Pt₂Ga₂Sn in P-3m1 was studied in HSE06, where its electronic density of states near the Fermi level (within about 0.2 eV) equals 0.203 states/eV per atom. V₂WGe₂ in P4/mbm was studied in PBEsol, where its electronic density of states near the Fermi level (within about 0.2 eV) equals 0.888 states/eV per atom, its Hill shear modulus equals 86.10 GPa, its VRH-averaged elastic modulus E equals 226.5 GPa, its elastic stiffness c11 equals 305.8 GPa, its elastic stiffness c12 equals 204.8 GPa and its elastic stiffness c13 equals 148.9 GPa. Ir₄HgGa₃ in P4/mmm was studied in SCAN+rVV10, where its electronic density of states near the Fermi level (within about 0.2 eV) equals 0.379 states/eV per atom. Within r2SCAN+SOC, Ca₅PdAg₄ in P4/mmm (ε = +1% along [100], all other strain components zero) is found to have an electronic density of states near the Fermi level (within about 0.2 eV) of 0.575 states/eV per atom, an elastic strain energy of 0.542 meV atom⁻¹ and a uniaxial stress σ (positive in tension) of 0.602 GPa. Within PBEsol, ZrTa₃C₄ in C2/m is found to have an electronic density of states near the Fermi level (within about 0.2 eV) of 0.295 states/eV per atom. ordered GeMgSe₀.₅Te₁.₅ in P3m1 was studied in r2SCAN+rVV10, where its electronic density of states near the Fermi level (within about 0.2 eV) equals 0.175 states/eV per atom. Within rev-vdW-DF2, MoPt₂Se₃Te₃ in Cm is found to have an electronic density of states near the Fermi level (within about 0.2 eV) of 0.556 states/eV per atom, a spin polarisation in the vicinity of the Fermi level of -2.58 % and a highest spin magnetic moment among all atomic sites of 0.766 μB. Within PBEsol, ZrPd5In in P4/mmm is found to have an electronic density of states near the Fermi level (within about 0.2 eV) of 0.239 states/eV per atom, a Hill shear modulus of 60.52 GPa, a VRH-averaged elastic modulus E of 160.3 GPa, an elastic stiffness c11 of 210.1 GPa, an elastic stiffness c12 of 126.2 GPa and an elastic stiffness c13 of 127.7 GPa. TiPtTe₄ in P2/m (pressure: 4 GPa) was studied in r2SCAN+D3(BJ), where its electronic density of states near the Fermi level (within about 0.2 eV) equals 0.523 states/eV per atom. Ca₃ZnO in Pm-3m was studied in PBEsol, where its electronic density of states near the Fermi level (within about 0.2 eV) equals 0.667 states/eV per atom and its elastic stiffness c44 equals 42.07 GPa. MgLa₃Ru in Pm-3m (ε_biax = +1% in the (001) plane) was studied in r2SCAN+rVV10, where its electronic density of states near the Fermi level (within about 0.2 eV) equals 0.907 states/eV per atom, its elastic strain energy equals 1.711 meV atom⁻¹ and its mean in-plane stress (negative in compression) equals 0.839 GPa. Within rVV10, CaPt₂GeSi in P4/nmm is found to have an electronic density of states near the Fermi level (within about 0.2 eV) of 0.504 states/eV per atom. Within PBEsol, Sc₂Co₃Sn₂ in R3m is found to have an electronic density of states near the Fermi level (within about 0.2 eV) of 0.701 states/eV per atom. Within PBEsol, MnFe in P4/mmm (remark: doubtful) is found to have an electronic density of states near the Fermi level (within about 0.2 eV) of 1.483 states/eV per atom, a ⟨vF⟩ of 3.221 10⁵ m/s and an energy per atom referenced to the CuPt-type structure of -16.76 meV atom⁻¹. Within r2SCAN, TbAgS2 in R-3m is found to have an electronic density of states near the Fermi level (within about 0.2 eV) of 1.196 states/eV per atom, a ⟨vF⟩ of 0.517 10⁵ m/s, a spin polarisation in the vicinity of the Fermi level of -100 % and a highest spin magnetic moment among all atomic sites of 5.784 μB. Within r2SCAN, MoNi₅ in P-62m (pressure: 5 GPa) is found to have an electronic density of states near the Fermi level (within about 0.2 eV) of 1.079 states/eV per atom. Co₄AgRu₅ in P4/mmm (ε = +2% along [100], all other strain components zero) was studied in r2SCAN, where its electronic density of states near the Fermi level (within about 0.2 eV) equals 1.247 states/eV per atom, its spin polarisation in the vicinity of the Fermi level equals -1.17 % and its highest spin magnetic moment among all atomic sites equals 1.560 μB. In₂Ga₂NSb₃ in P4mm was studied in HSE06 (remark: doubtful: the cells may differ in a second way, such as a distortion that only some of them made, so their differences needn't come from the stated change), where its electronic density of states near the Fermi level (within about 0.2 eV) equals 0.362 states/eV per atom. Within PBEsol, Ta₃Ru₃Ga₂ in R3m is found to have an electronic density of states near the Fermi level (within about 0.2 eV) of 0.657 states/eV per atom. URhIn in P-62m was studied in r2SCAN, where its electronic density of states near the Fermi level (within about 0.2 eV) equals 1.138 states/eV per atom, its spin polarisation in the vicinity of the Fermi level equals 39.87 % and its highest spin magnetic moment among all atomic sites equals 2.265 μB. Hf₂Ni₄ZnAl in P-3m1 was studied in r2SCAN-L, where its electronic density of states near the Fermi level (within about 0.2 eV) equals 0.653 states/eV per atom. Within r2SCAN+D3(BJ), HfSTe in Aem2 (shear strain of +6.75% between the [001] and [010] directions) is found to have an electronic density of states near the Fermi level (within about 0.2 eV) of 0.169 states/eV per atom, an elastic strain energy of 16.46 meV atom⁻¹ and a τ of 2.883 GPa. Hf₃Cr₂C₂N₃ in R3m was studied in PBEsol, where its electronic density of states near the Fermi level (within about 0.2 eV) equals 0.416 states/eV per atom, its spin polarisation in the vicinity of the Fermi level equals 26.70 % and its highest spin magnetic moment among all atomic sites equals 2.229 μB. Within LDA, CaScSb₂ in I4/mmm (ε_biax = +3.6% in the (001) plane) is found to have an electronic density of states near the Fermi level (within about 0.2 eV) of 0.690 states/eV per atom, an elastic strain energy of 18.95 meV atom⁻¹ and a mean in-plane stress (negative in compression) of 3.016 GPa. Within PBEsol, a 2D form of Sn₂NbS₆ is found to have an electronic density of states near the Fermi level (within about 0.2 eV) of 0.200 states/eV per atom. TiNb₄ in C2/m (ε = +1.6% along [100], all other strain components zero) was studied in LDA, where its electronic density of states near the Fermi level (within about 0.2 eV) equals 1.501 states/eV per atom. PrNiSi in P4/nmm was studied in r2SCAN (remark: 4f moments left out), where its electronic density of states near the Fermi level (within about 0.2 eV) equals 0.876 states/eV per atom and its highest spin magnetic moment among all atomic sites equals 0.000 μB. Ca2Cu3Zn in R-3m was studied in MS0, where its electronic density of states near the Fermi level (within about 0.2 eV) equals 0.476 states/eV per atom. Zr₂Ta₂Ge₃ in C2/m was studied in r2SCAN, where its electronic density of states near the Fermi level (within about 0.2 eV) equals 0.393 states/eV per atom. Within rVV10+SOC, Ni4CoSn in C2/m is found to have an electronic density of states near the Fermi level (within about 0.2 eV) of 1.092 states/eV per atom, a highest spin magnetic moment among all atomic sites of 1.318 μB and a magnitude of the largest atomic orbital magnetic moment of 0.079 μB. Within r2SCAN, Pt4Mn5 in I4/mmm (on the lattice of Pt4Ni5) is found to have an electronic density of states near the Fermi level (within about 0.2 eV) of 0.596 states/eV per atom, a spin polarisation in the vicinity of the Fermi level of 19.15 % and a highest spin magnetic moment among all atomic sites of 3.666 μB. Within r2SCAN, LaZnSn₂ in P2₁/m (using the LaZnGe₂ cell parameters) is found to have an electronic density of states near the Fermi level (within about 0.2 eV) of 0.365 states/eV per atom.